Simulation summary

At the r2SCAN meta-GGA level, a Zn atom (bonded to 4 O; 3.14 Å from the defect) at an O vacancy with one H 2.5 Å away (charge -1; as H on metal; the missing O was bonded to 1 Ga and 3 Zn; the metals nearest to the vacant site are Ga at 1.6 Å, Zn at 1.6 Å, Zn at 1.7 Å, Zn at 2.5 Å and Ga at 3.2 Å) in amorphous GaZnO_x (Ga/Zn = 1/5) (remark: not checked against measurements; a learned potential made the glass; metals trap two of the electrons, and in HSE06 such forms are almost never as stable as charge +1; without the cell's charged background, about 0.2 eV higher per unit of positive charge; with the core hole its sign may differ) shows an initial-state Zn 1s binding-energy shift (relative to its element's mean in the defect-free film) of -0.54 eV and an initial-state Zn 1s binding-energy shift (relative to the same atom without the defect) of -0.46 eV.
At the r2SCAN meta-GGA level, a Zn atom (bonded to 4 O; 2.55 Å from the defect) at interstitial H (charge -1; as a hydroxyl; nearest metals Zn at 2.5 Å, In at 2.5 Å, Zn at 2.5 Å, Zn at 2.6 Å and In at 2.7 Å) in amorphous In-Ga-Zn-O (In:Ga:Zn = 2:1:3) (remark: not checked against measurements; a learned potential made the glass; it may ionize in a larger cell; metals trap two of the electrons, and in HSE06 such forms are almost never as stable as charge +1; without the cell's charged background, about 0.2 eV higher per unit of positive charge; with the core hole its sign may differ) shows an initial-state Zn 1s binding-energy shift (relative to its element's mean in the defect-free film) of 0.02 eV and an initial-state Zn 1s binding-energy shift (relative to the same atom without the defect) of 0.20 eV.